crystal; case; method; remark; result
H3O⁺-assisted cleavage of the Ge–O bond by HF in water for the GeH2(SiH3)-OH cluster model of SiGe; 3 further explicit waters, etchant at 1 mol/L, its parts already together, associative path; ωB97M-V/C-PCM//B3LYP-D4; "this method missed its lab check; the change with temperature is unreliable; rough, as its top isn't a saddle"; common logarithm of the transition-state theory (TST) rate per bond per second with 1 molar pre-associated etchant at 80 °C 7.4
substitutional nitrogen impurity (N_O) in amorphous In-Ga-Zn-O of composition In:Ga:Zn = 2:1:1; at an O site originally bonded to Zn at 1.94 Å, In at 2.12 Å, In at 2.14 Å, In at 2.19 Å; HISS; "a learned potential made the glass; not checked against measurements, and a related check on crystals missed; a single hole may be bound too weakly; one site in one model"; "(+1/0) donor level below the conduction band 0.97 eV; (0/−1) acceptor level below the conduction band 1.62 eV; (+1/0) donor level above the valence band 2.26 eV; (0/−1) acceptor level above the valence band 1.61 eV"
reaction Ru(dmbd)(CO)3* + O* → Ru(CO)3* + CH3C(CH2)C(CH2)(CH3)O* on Ru(0001); dmbd: 2,3-dimethylbutadiene; harmonic transition-state theory on rev-vdW-DF2; "this method missed its lab check on barriers; a ligand is bound by another atom than usual; only an estimate, as no saddle converged"; "base-10 logarithm of the per-site forward rate constant in s⁻¹ at 200 °C and unit coverages -9.3; base-10 logarithm of the per-site forward rate constant in s⁻¹ at 300 °C and unit coverages -5.1; base-10 logarithm of the per-site forward rate constant in s⁻¹ at 400 °C and unit coverages -2.2"
gas-phase dissociative ionization e⁻ + Co(CO)2(NO)(CNMe) → Co(CO)2(NO)⁺ + CNMe + 2 e⁻; CNMe: methyl isocyanide; PBE0-D3(BJ)//ωB97X-D3(BJ); not checked against measurements; thermochemical threshold at 0 K 9.18 eV